* Fe9Co2Mn (space group P4/mmm): DFT (PBEsol) DOS within ~0.4 eV of EF 0.957 states/eV per atom, spin polarisation near the Fermi level 18.13 %, Voigt–Reuss–Hill shear modulus 105.8 GPa, polycrystalline Young's modulus (Hill) 274.1 GPa, C11 380.7 GPa, C12 106.2 GPa
* PbGe3Te4 (space group R-3m, No. 166): MACE-MPA-0 (machine-learned potential) enthalpy of formation -0.2 eV per atom
* VIrCoSn (space group F-43m, No. 216), on the lattice of MnIrCoSn: PBEsol+DMFT largest persistent d-electron local moment in the paramagnet 1.289 μB, max. d-shell μ_inst 2.153 μB
* Au3Cu2 (space group R-3m), on the lattice of Pd3Cu2: PET-OMAD-S (machine-learned potential) C44 38.74 GPa, Hill-averaged Poisson ratio 0.410, speed of sound (longitudinal, polycrystalline) 4.542 km s⁻¹, transverse acoustic velocity vT in polycrystalline form 1.772 km s⁻¹, Debye temperature (elastic) 251.7 K
* face-centered cubic iridium: DFT (r2SCAN) a-axis length 3.852 Å, density 22.33 g/cc, mean nearest-neighbour (NN) spacing 2.724 Å, distance from iridium to the closest atom in its first coordination shell 2.724 Å, longest Ir–X distance (X = first-shell neighbor) 2.724 Å [experimental value: a = 3.823 Å (fcc), density 22.4 g/cm³ (298 K, rounded value)]
* In5Ga2ScN8 (space group P3m1, No. 156): MACE-MPA-0 (machine-learned potential) lowest q = 0 optical phonon frequency ν_opt (minus sign if imaginary) 36.86 1/cm
* In4AlP3SbAs (space group Cm, No. 8), P1 order with 67% unlike pairs: vdW-DF2 (remark: doubtful: it includes the strain energy of another functional's geometry) ΔE vs. Cm order 3.384 meV per atom
* Ti4GaC3 (space group P63/mmc), -2% biaxial strain in the (0001) plane: PET-OMAD-S (machine-learned potential) average volume per atom 11 A^3/atom
* C5N4 (space group R3c, No. 161): HSE06+D3 average volume per atom 15 A^3/atom
* Sc4P3S (space group Cmmm), +0.8% biaxial strain in the (100) plane: DFT-LDA average volume per atom 18 A^3/atom
* Ni7Cu2 (space group P-31m): v2-sregTM DOS within ~0.2 eV of EF 1.156 states/eV per atom, spin polarisation near the Fermi level -71.39 %, largest atomic spin magnetic moment 0.599 μB
* Be3ZnTe3S (space group Ima2): PET-OMAD-S+D3(BJ) (machine-learned potential) Voigt–Reuss–Hill shear modulus 37.26 GPa, polycrystalline Young's modulus (Hill) 94.25 GPa, maximum zone-centre vibrational frequency of the computational cell 545.3 1/cm, ΔE vs. R3m order 4.260 meV per atom, Hill-averaged Poisson ratio 0.265, speed of sound (longitudinal, polycrystalline) 4.775 km s⁻¹
* Nb3Pt5 (space group P4/mmm): PET-OMat-S (machine-learned potential) lowest q = 0 optical phonon frequency ν_opt (minus sign if imaginary) 44.20 1/cm
* Y3Ru2In (space group P4/mmm, No. 123): hybrid DFT (HSE06) calculated bandgap energy 0.0 eV
* C2HgN2Te2 (space group Cmce, No. 64): rev-vdW-DF2 enthalpy of formation 0.6 eV per atom
* NbMoGa6 (space group P4/mmm, No. 123): OFR2 net magnetization 0.1 μB per atom
* palladium disulfide (space group Pnnm, No. 58), +2.4% biaxial strain in the (100) plane: SevenNet-l3i5 (machine-learned potential) E_strained − E_unstrained 8.260 meV per atom, mean in-plane stress (negative in compression) 2.972 GPa
* CuZnAs (space group P63mc): DFT (r2SCAN) C33 104.8 GPa, C44 20.37 GPa, Hill-averaged Poisson ratio 0.334, speed of sound (longitudinal, polycrystalline) 4.359 km s⁻¹, transverse acoustic velocity vT in polycrystalline form 2.175 km s⁻¹, Debye temperature (elastic) 278.3 K
* MgZn3Se2Te2 (space group Pmm2, No. 25): DFT (PBEsol) average volume per atom 26 A^3/atom
* W2IrPtNi2 (space group P4mm, No. 99): hybrid DFT (HSE06) Voigt–Reuss–Hill shear modulus 116.0 GPa, polycrystalline Young's modulus (Hill) 306.0 GPa, C11 488.8 GPa, C12 157.7 GPa, C13 212.9 GPa, C33 384.9 GPa
* Ni8PdAuSn2 (space group P-1, No. 2), at 7.5 GPa: DFT (r2SCAN) longest Au–X distance (X = first-shell neighbor) 2.712 Å, volume strain εV -3.593 %
* orthorhombic zinc germanium nitride: DFT (r2SCAN) directional harmonic mean hole mass ⟨1/mh*⟩⁻¹ 0.559 m_0
* Ag2CuAsSe4 (space group Ama2, No. 40): sX-LDA calculated bandgap energy 0.0 eV
* WNi2Si3 (space group R3m): PET-OMat-S (machine-learned potential) bulk modulus K 163 GPa
* SrSn2Sb2 (space group R-3m, No. 166): DFT (PBEsol) enthalpy of formation -0.4 eV per atom
* W2MoS5Te (space group P3m1, No. 156): vdW-DF2 calculated bandgap energy 0.3 eV
* Ti3TaNb2GeSi2 (space group Amm2, No. 38): DFT (r2SCAN) a-axis length 3.553 Å, lattice parameter b 11.83 Å, cell parameter along the c axis 6.850 Å, density 7.374 g/cc, mean nearest-neighbour (NN) spacing 2.589 Å
* Ga3AlAsBi3 (space group Pmm2): DFT (r2SCAN) DOS within ~0.2 eV of EF 0.032 states/eV per atom, Voigt–Reuss–Hill shear modulus 28.33 GPa, polycrystalline Young's modulus (Hill) 71.21 GPa, Hill-averaged Poisson ratio 0.257, speed of sound (longitudinal, polycrystalline) 3.624 km s⁻¹, transverse acoustic velocity vT in polycrystalline form 2.074 km s⁻¹
* Y2ZnIn (space group Imm2): hybrid DFT (HSE06) (remark: doubtful: it includes the strain energy of another functional's geometry) enthalpy of formation -0.4 eV per atom
* ZnHfNbC (space group P2/m, No. 10), on the lattice of MgHfNbC: DFT (PBEsol) bulk modulus K 80 GPa
* PtNi (space group Pmmn, No. 59), +1% uniaxial strain along [001]: DFT (PBEsol) longest Pt–X distance (X = first-shell neighbor) 2.778 Å, average lateral strain -0.382 %
* CaCdGa3 (space group I-4m2): OFR2 average volume per atom 20 A^3/atom